DFT results

## Ag₄Ni₂(TeO₆)(TeO₃) (space group Cm)
r2SCAN+U results
energy of formation: -0.9 eV/atom

## BeCN2 (space group Pna21)
HSE06 results
energy of formation: -0.4 eV/atom

## Ge₃AsP₃ (space group Pnma)
HSE06 results
energy of formation: 0.0 eV/atom

## HgZn2Te3 (space group Imm2)
HSE06 results
energy of formation: -0.5 eV/atom

## NaTiS2 (space group P63/mmc)
r2SCAN results
energy of formation: -1.6 eV/atom

## manganese selenide MnSe (space group P6₃mc)
r2SCAN results
energy of formation: -0.9 eV/atom
experiment: MnSe (Fm-3m): formation enthalpy -154.9 kJ/mol

## indium gallium nitride InGa₆N₇ (space group I4̄m2)
HSE06 results
energy of formation: -0.4 eV/atom

## Zn₂SnS₂Cl₄ (space group P4̄m2)
r2SCAN+rVV10 results
energy of formation: -1.1 eV/atom

## cesium potassium bromide CsK₈Br (space group R3m)
optB86b-vdW results
energy of formation: -0.3 eV/atom

## ReRu2Al3Ge2 (space group P4mm)
r2SCAN results
energy of formation: -0.5 eV/atom

## Co₃GeSi₅ (space group P3m1)
r2SCAN results
energy of formation: -0.3 eV/atom

## SrCa2LaIr (space group P4/mmm)
r2SCAN results
energy of formation: -0.3 eV/atom

## strontium copper arsenide SrCu₂As₂ (space group I4/mmm)
r2SCAN results
energy of formation: -0.6 eV/atom

## Mo2O4(P2O7) (space group Pc)
r2SCAN+U results
energy of formation: -2.1 eV/atom

## Be₂GeSiP₄ (space group Pc)
r2SCAN results
energy of formation: -0.4 eV/atom

## Ag2BeGeS4 (space group I-4)
HSE06 results
energy of formation: -0.5 eV/atom

## KBaHgSbO₆ (space group F4̄3m)
r2SCAN+rVV10 results
energy of formation: -1.5 eV/atom

## lutetium indium sulfide LuIn₂S₄ (space group Imma)
r2SCAN+rVV10 results
energy of formation: -1.2 eV/atom

## calcium indium fluoride CaInF₃ (space group R3̄c)
r2SCAN results
energy of formation: -3.2 eV/atom

## hafnium zinc nitride Hf₃ZnN (space group Cmcm)
r2SCAN results
energy of formation: -1.0 eV/atom

## intermetallic ScZr₂ (space group Cmcm)
r2SCAN results
energy of formation: 0.0 eV/atom

## sodium lithium cadmium telluride NaLiCdTe₂ (space group P3m1)
r2SCAN+rVV10 results
energy of formation: -0.9 eV/atom

## SF₄ (space group Fdd2)
HSE06+D3 results
energy of formation: -1.7 eV/atom

## indium molybdenum oxide In₆MoO₁₂ (space group R3̄)
r2SCAN results
energy of formation: -1.8 eV/atom

## ordered Cd₀.₅Zn₀.₅Te (space group I4̄2d)
HSE06+D3 results
energy of formation: -0.5 eV/atom

## Y₃AgCuAuTe₆ (space group P3)
r2SCAN results
energy of formation: -1.0 eV/atom

## BiScGeTe₄ (space group Pnma)
r2SCAN results
energy of formation: -0.6 eV/atom

## BeTaBO₅ (space group P2₁/c)
r2SCAN results
energy of formation: -2.8 eV/atom

## intermetallic Re₅NiOs₄ (space group Pmma)
r2SCAN results
energy of formation: -0.1 eV/atom

## nickel silicide Ni₂Si₃ (space group P6₃/mmc)
r2SCAN results
energy of formation: -0.4 eV/atom

## BaCaPH (space group R3m)
r2SCAN+rVV10 results
energy of formation: -0.9 eV/atom

## Hg₂S₂O₆ (space group P1̄)
rev-vdW-DF2 results
energy of formation: -1.0 eV/atom